crystal & symmetry & case & functional & remark & result \\
\hline
monoclinic Bi$_{3}$SbTe$_{3}$ & P2$_{1}$/m, no. 11 & - & DFT-PBEsol & doubtful: the gap is so narrow that the bands may be inverted & hole mass (harmonic mean over directions) 0.206 m_e \\
HfZrSn2O8 & P422 & - & DFT-PBEsol & doubtful & hole mass (harmonic mean over directions) 1.702 m_e \\
tetragonal Na$_{2}$PbSe$_{4}$Si & I$\bar{4}$2m, no. 121 & - & MVS & - & hole mass (harmonic mean over directions) 0.850 m_e \\
rhombohedral ClF$_{6}$K & R$\bar{3}$m, no. 166 & +1.6% biaxial strain in (11$\bar{2}$0), no Poisson relaxation & DFT-HSE06 & doubtful & hole mass (harmonic mean over directions) 4.845 m_e \\
triclinic I$_{5}$Nb & P$\bar{1}$, no. 2 & at p = 8 GPa & r2SCAN+D3(BJ) & - & hole mass (harmonic mean over directions) 0.306 m_e \\
orthorhombic Br$_{4}$Na$_{2}$Zn & Cmmm, no. 65 & ε$_{biax}$ = +1% in the (001) plane & DFT-HSE06 & doubtful & hole mass (harmonic mean over directions) 1.171 m_e \\
triclinic Ga$_{2}$Se$_{2}$Te & P1, no. 1 & ε$_{biax}$ = +1.2% in the (001) plane & DFT-PBEsol & - & hole mass (harmonic mean over directions) 0.272 m_e; energy relative to the unstrained cell 1.405 meV/atom; mean in-plane stress, positive in tension 0.821 GPa \\
trigonal Ge$_{2}$SbScTe$_{5}$ & P3m1, no. 156 & - & optPBE-vdW & - & hole mass (harmonic mean over directions) 0.178 m_e \\
BaSiSe3 & C2/m & - & EV93 & doubtful & hole mass (harmonic mean over directions) 1.209 m_e \\
rhombohedral HgPb$_{5}$SSe$_{5}$ & R3, no. 146 & - & DFT-PBEsol & - & hole mass (harmonic mean over directions) 0.251 m_e \\
scotlandite (O$_{3}$PbS) & - & - & DFT-r2SCAN & - & hole mass (harmonic mean over directions) 2.486 m_e \\
CCl3F3Ge & C2/m & - & r2SCAN+D3(BJ) & doubtful & hole mass (harmonic mean over directions) 4.575 m_e \\